r2SCAN + T-matrix and Boltzmann transport gives Ce on C's site in C (space group Fd-3m) (neutral, 1e20 defects/cm³) (remark: this method missed its lab check) an average phonon-defect scattering rate at 4 THz of 1800 ns⁻¹, an average phonon-defect scattering rate at 6 THz of 41 ns⁻¹, an average phonon-defect scattering rate at 8 THz of 39 ns⁻¹, an average phonon-defect scattering rate at 12 THz of 76 ns⁻¹, an average phonon-defect scattering rate at 16 THz of 150 ns⁻¹ and an average phonon-defect scattering rate at 24 THz of 150 ns⁻¹.

PBEsol (partly with r2SCAN force constants) + T-matrix and Boltzmann transport gives Cᵢ in c-BAs (charge +1, 1 unpaired electron, no free-carrier scattering, 1e20 defects/cm³) (remark: the same calculation in r2SCAN missed its lab check on dopants that give free carriers; leaves out scattering by the defect's spin or reorientation; from a small supercell, whose images affect the defect strongly) an average phonon-defect scattering rate at 1.5 THz of 1.1 ns⁻¹, an average phonon-defect scattering rate at 2 THz of 4.6 ns⁻¹, an average phonon-defect scattering rate at 3 THz of 67 ns⁻¹, an average phonon-defect scattering rate at 4 THz of 97 ns⁻¹, an average phonon-defect scattering rate at 6 THz of 41 ns⁻¹ and an average phonon-defect scattering rate at 8 THz of 38 ns⁻¹.

HSE06 (partly with r2SCAN force constants) + T-matrix and Boltzmann transport predicts that Pb_Al in AlN (charge +1, no free-carrier scattering, 1e20 defects/cm³) (remark: the same calculation in r2SCAN missed its lab check on dopants that give free carriers; the defect's scattering is probably a little low; from a small supercell, whose images affect the defect strongly) has an average phonon-defect scattering rate at 2 THz of 18 ns⁻¹, an average phonon-defect scattering rate at 3 THz of 850 ns⁻¹, an average phonon-defect scattering rate at 4 THz of 170 ns⁻¹, an average phonon-defect scattering rate at 6 THz of 63 ns⁻¹, an average phonon-defect scattering rate at 8 THz of 81 ns⁻¹ and an average phonon-defect scattering rate at 12 THz of 83 ns⁻¹.

HSE06 (partly with r2SCAN force constants) + T-matrix and Boltzmann transport predicts that Sn_Al in sapphire (Al₂O₃) (charge +1, no free-carrier scattering, 1e20 defects/cm³) (remark: the same calculation in r2SCAN missed its lab check on dopants that give free carriers; the defect's scattering is probably a little low) has an average phonon-defect scattering rate at 2 THz of 1.2 ns⁻¹, an average phonon-defect scattering rate at 3 THz of 10 ns⁻¹, an average phonon-defect scattering rate at 4 THz of 83 ns⁻¹, an average phonon-defect scattering rate at 6 THz of 170 ns⁻¹, an average phonon-defect scattering rate at 8 THz of 100 ns⁻¹ and an average phonon-defect scattering rate at 12 THz of 120 ns⁻¹.

HSE06 (partly with r2SCAN force constants) + T-matrix and Boltzmann transport predicts that Cu_Ga in beta-Ga₂O₃ (space group C2/m) (octahedral Ga site, neutral, 2 unpaired electrons, 1e20 defects/cm³) (remark: the same calculation in r2SCAN missed its lab check; leaves out scattering by the defect's spin or reorientation; the longest shear waves are probably too slow) has an average phonon-defect scattering rate at 1 THz of 0.056 ns⁻¹.

PBEsol (partly with r2SCAN force constants) + T-matrix and Boltzmann transport predicts that Sb_Si in Si (charge +1, no free-carrier scattering, 1e20 defects/cm³) (remark: the same calculation in r2SCAN missed its lab check on dopants that give free carriers) has an average phonon-defect scattering rate at 1 THz of 0.47 ns⁻¹, an average phonon-defect scattering rate at 1.5 THz of 3.9 ns⁻¹, an average phonon-defect scattering rate at 2 THz of 36 ns⁻¹, an average phonon-defect scattering rate at 3 THz of 100 ns⁻¹, an average phonon-defect scattering rate at 4 THz of 55 ns⁻¹ and an average phonon-defect scattering rate at 6 THz of 58 ns⁻¹.

HSE06 (partly with r2SCAN force constants) + T-matrix and Boltzmann transport gives O on P's site in zinc-blende BP (space group F-43m) (charge -1, O relaxed off the site, no free-carrier scattering, 1e20 defects/cm³) (remark: the same calculation in r2SCAN missed its lab check on dopants that give free carriers; from a small supercell, whose images affect the defect strongly) an average phonon-defect scattering rate at 1.5 THz of 0.24 ns⁻¹, an average phonon-defect scattering rate at 2 THz of 0.82 ns⁻¹, an average phonon-defect scattering rate at 3 THz of 5.7 ns⁻¹, an average phonon-defect scattering rate at 4 THz of 36 ns⁻¹, an average phonon-defect scattering rate at 6 THz of 160 ns⁻¹ and an average phonon-defect scattering rate at 8 THz of 120 ns⁻¹.

PBEsol (partly with r2SCAN force constants) + T-matrix and Boltzmann transport gives Rh_C in 4H-SiC (4H polytype, quasi-cubic (k) C site, charge +1, no free-carrier scattering, 1e20 defects/cm³) (remark: the same calculation in r2SCAN missed its lab check on dopants that give free carriers; the defect's scattering is probably a little low; from a small supercell, whose images affect the defect strongly) an average phonon-defect scattering rate at 2 THz of 7.1 ns⁻¹, an average phonon-defect scattering rate at 3 THz of 36 ns⁻¹, an average phonon-defect scattering rate at 4 THz of 460 ns⁻¹, an average phonon-defect scattering rate at 6 THz of 64 ns⁻¹, an average phonon-defect scattering rate at 8 THz of 130 ns⁻¹ and an average phonon-defect scattering rate at 12 THz of 170 ns⁻¹.

HSE06 (partly with r2SCAN force constants) + T-matrix and Boltzmann transport predicts that Fe_In in bixbyite In₂O₃ (S6-symmetric In site, charge +2, 3 unpaired electrons, no free-carrier scattering, 1e20 defects/cm³) (remark: the same calculation in r2SCAN missed its lab check on dopants that give free carriers; the defect's scattering is probably a little low; leaves out scattering by the defect's spin or reorientation; the change in the bonds probably reaches beyond the atoms calculated) has an average phonon-defect scattering rate at 0.5 THz of 0.041 ns⁻¹, an average phonon-defect scattering rate at 1 THz of 0.57 ns⁻¹, an average phonon-defect scattering rate at 1.5 THz of 2.5 ns⁻¹, an average phonon-defect scattering rate at 2 THz of 7.1 ns⁻¹, an average phonon-defect scattering rate at 3 THz of 49 ns⁻¹ and an average phonon-defect scattering rate at 4 THz of 91 ns⁻¹.

r2SCAN + T-matrix and Boltzmann transport gives Zn_Ga in GaSb (charge -1, no free-carrier scattering, 1e20 defects/cm³) (remark: this method missed its lab check on dopants that give free carriers; the defect's scattering is probably a little low) an average phonon-defect scattering rate at 0.5 THz of 0.0084 ns⁻¹, an average phonon-defect scattering rate at 1 THz of 0.20 ns⁻¹, an average phonon-defect scattering rate at 1.5 THz of 3.1 ns⁻¹, an average phonon-defect scattering rate at 2 THz of 6.3 ns⁻¹ and an average phonon-defect scattering rate at 3 THz of 0.44 ns⁻¹.

r2SCAN + T-matrix and Boltzmann transport gives Ca_Ga in ZnInGaO₄ (space group R3m) (ordered model, charge -1, no free-carrier scattering, 1e20 defects/cm³) (remark: this method missed its lab check on dopants that give free carriers; the defect's scattering is probably a little low; the real, disordered material conducts heat much less well) an average phonon-defect scattering rate at 0.5 THz of 0.0094 ns⁻¹, an average phonon-defect scattering rate at 1 THz of 0.15 ns⁻¹, an average phonon-defect scattering rate at 1.5 THz of 0.81 ns⁻¹, an average phonon-defect scattering rate at 2 THz of 5.4 ns⁻¹, an average phonon-defect scattering rate at 3 THz of 39 ns⁻¹ and an average phonon-defect scattering rate at 4 THz of 35 ns⁻¹.

r2SCAN + T-matrix and Boltzmann transport gives H_N in beta-Si₃N₄ (2c (on the threefold axis) N site, charge +2, no free-carrier scattering, 1e20 defects/cm³) (remark: this method missed its lab check on dopants that give free carriers; the defect's scattering is probably a little low; this method makes the pure crystal's conductivity far too high; rough, as a distortion around the defect is nearly unstable) an average phonon-defect scattering rate at 2 THz of 0.75 ns⁻¹, an average phonon-defect scattering rate at 3 THz of 13 ns⁻¹, an average phonon-defect scattering rate at 4 THz of 75 ns⁻¹, an average phonon-defect scattering rate at 6 THz of 100 ns⁻¹, an average phonon-defect scattering rate at 8 THz of 120 ns⁻¹ and an average phonon-defect scattering rate at 12 THz of 120 ns⁻¹.

HSE06 (partly with r2SCAN force constants) + T-matrix and Boltzmann transport predicts that Ni_Mg in MgO (charge +2, no free-carrier scattering, 1e20 defects/cm³) (remark: the same calculation in r2SCAN missed its lab check on dopants that give free carriers; the defect's scattering is probably a little low) has an average phonon-defect scattering rate at 2 THz of 0.23 ns⁻¹, an average phonon-defect scattering rate at 3 THz of 1.3 ns⁻¹, an average phonon-defect scattering rate at 4 THz of 5.9 ns⁻¹, an average phonon-defect scattering rate at 6 THz of 84 ns⁻¹, an average phonon-defect scattering rate at 8 THz of 100 ns⁻¹ and an average phonon-defect scattering rate at 12 THz of 150 ns⁻¹.

HSE06 (partly with r2SCAN force constants) + T-matrix and Boltzmann transport predicts that interstitial Mg in diamond-cubic Ge (space group Fd-3m) (charge +2, no free-carrier scattering, 1e20 defects/cm³) (remark: the same calculation in r2SCAN missed its lab check on dopants that give free carriers) has an average phonon-defect scattering rate at 0.5 THz of 0.0034 ns⁻¹, an average phonon-defect scattering rate at 1 THz of 0.073 ns⁻¹, an average phonon-defect scattering rate at 1.5 THz of 0.55 ns⁻¹, an average phonon-defect scattering rate at 2 THz of 10 ns⁻¹, an average phonon-defect scattering rate at 3 THz of 33 ns⁻¹ and an average phonon-defect scattering rate at 4 THz of 47 ns⁻¹.

PBEsol (partly with r2SCAN force constants) + T-matrix and Boltzmann transport gives S_P in zinc-blende AlP (space group F4̄3m) (charge +1, no free-carrier scattering, 1e20 defects/cm³) (remark: the same calculation in r2SCAN missed its lab check on dopants that give free carriers; the defect's scattering is probably a little low) an average phonon-defect scattering rate at 1 THz of 0.0032 ns⁻¹, an average phonon-defect scattering rate at 1.5 THz of 0.019 ns⁻¹, an average phonon-defect scattering rate at 2 THz of 0.080 ns⁻¹, an average phonon-defect scattering rate at 3 THz of 1.4 ns⁻¹, an average phonon-defect scattering rate at 4 THz of 7.1 ns⁻¹ and an average phonon-defect scattering rate at 6 THz of 4.4 ns⁻¹.

HSE06 (partly with r2SCAN force constants) + T-matrix and Boltzmann transport gives C_B in BN (space group F4̄3m) (charge -1, C relaxed off the site, no free-carrier scattering, 1e20 defects/cm³) (remark: the same calculation in r2SCAN missed its lab check on dopants that give free carriers; the defect's scattering is probably a little low) an average phonon-defect scattering rate at 3 THz of 0.12 ns⁻¹, an average phonon-defect scattering rate at 4 THz of 0.42 ns⁻¹, an average phonon-defect scattering rate at 6 THz of 2.7 ns⁻¹, an average phonon-defect scattering rate at 8 THz of 13 ns⁻¹, an average phonon-defect scattering rate at 12 THz of 100 ns⁻¹ and an average phonon-defect scattering rate at 16 THz of 100 ns⁻¹.

r2SCAN + T-matrix and Boltzmann transport predicts that interstitial O in zinc-blende InP (space group F-43m) (neutral, 1e20 defects/cm³) (remark: this method missed its lab check; rough, as an atom is too loosely held to be harmonic) has an average phonon-defect scattering rate at 0.5 THz of 0.051 ns⁻¹, an average phonon-defect scattering rate at 1 THz of 31 ns⁻¹, an average phonon-defect scattering rate at 1.5 THz of 26 ns⁻¹, an average phonon-defect scattering rate at 2 THz of 46 ns⁻¹ and an average phonon-defect scattering rate at 3 THz of 38 ns⁻¹.

HSE06 (partly with r2SCAN force constants) + T-matrix and Boltzmann transport gives K_Ga in GaAs (charge -2, K relaxed off the site, no free-carrier scattering, 1e20 defects/cm³) (remark: the same calculation in r2SCAN missed its lab check on dopants that give free carriers; the defect's scattering is probably a little low; from a small supercell, whose images affect the defect strongly; rough, as an atom is too loosely held to be harmonic) an average phonon-defect scattering rate at 0.5 THz of 0.22 ns⁻¹, an average phonon-defect scattering rate at 1 THz of 12 ns⁻¹, an average phonon-defect scattering rate at 1.5 THz of 86 ns⁻¹, an average phonon-defect scattering rate at 2 THz of 110 ns⁻¹, an average phonon-defect scattering rate at 3 THz of 78 ns⁻¹ and an average phonon-defect scattering rate at 4 THz of 21 ns⁻¹.

r2SCAN + T-matrix and Boltzmann transport gives Y on Ge's site in rutile GeO2 (space group P42/mnm) (charge -1, no free-carrier scattering, 1e20 defects/cm³) (remark: this method missed its lab check on dopants that give free carriers; the defect's scattering is probably a little low; rough, as an atom is too loosely held to be harmonic) an average phonon-defect scattering rate at 1.5 THz of 2.2 ns⁻¹, an average phonon-defect scattering rate at 2 THz of 3.2 ns⁻¹, an average phonon-defect scattering rate at 3 THz of 12 ns⁻¹, an average phonon-defect scattering rate at 4 THz of 90 ns⁻¹, an average phonon-defect scattering rate at 6 THz of 110 ns⁻¹ and an average phonon-defect scattering rate at 8 THz of 140 ns⁻¹.

r2SCAN + T-matrix and Boltzmann transport predicts that C_Al in AlAs (charge +1, no free-carrier scattering, 1e20 defects/cm³) (remark: this method missed its lab check on dopants that give free carriers; the defect's scattering is probably a little low) has an average phonon-defect scattering rate at 0.5 THz of 0.0050 ns⁻¹, an average phonon-defect scattering rate at 1 THz of 0.12 ns⁻¹, an average phonon-defect scattering rate at 1.5 THz of 1.0 ns⁻¹, an average phonon-defect scattering rate at 2 THz of 6.9 ns⁻¹, an average phonon-defect scattering rate at 3 THz of 64 ns⁻¹ and an average phonon-defect scattering rate at 4 THz of 89 ns⁻¹.

PBEsol (partly with r2SCAN force constants) + T-matrix and Boltzmann transport predicts that As on O's site in wurtzite ZnO (space group P63mc) (charge -1, no free-carrier scattering, 1e20 defects/cm³) (remark: the same calculation in r2SCAN missed its lab check on dopants that give free carriers; the defect's scattering is probably a little low; the longest shear waves are probably too slow) has an average phonon-defect scattering rate at 0.5 THz of 0.094 ns⁻¹ and an average phonon-defect scattering rate at 1 THz of 2.2 ns⁻¹.

HSE06 (partly with r2SCAN force constants) + T-matrix and Boltzmann transport gives B_As in InAs (charge -2, no free-carrier scattering, 1e20 defects/cm³) (remark: the same calculation in r2SCAN missed its lab check on dopants that give free carriers; the defect's scattering is probably a little low) an average phonon-defect scattering rate at 0.5 THz of 0.033 ns⁻¹, an average phonon-defect scattering rate at 1 THz of 0.77 ns⁻¹, an average phonon-defect scattering rate at 1.5 THz of 14 ns⁻¹ and an average phonon-defect scattering rate at 2 THz of 63 ns⁻¹.

HSE06 (partly with r2SCAN force constants) + T-matrix and Boltzmann transport gives B_Ge in zinc-blende Ge₀.₅Si₀.₅ (ordered model, charge -1, no free-carrier scattering, 1e20 defects/cm³) (remark: the same calculation in r2SCAN missed its lab check on dopants that give free carriers; the real, disordered material conducts heat much less well) an average phonon-defect scattering rate at 0.5 THz of 0.0078 ns⁻¹, an average phonon-defect scattering rate at 1 THz of 0.13 ns⁻¹, an average phonon-defect scattering rate at 1.5 THz of 0.68 ns⁻¹, an average phonon-defect scattering rate at 2 THz of 2.5 ns⁻¹, an average phonon-defect scattering rate at 3 THz of 26 ns⁻¹ and an average phonon-defect scattering rate at 4 THz of 84 ns⁻¹.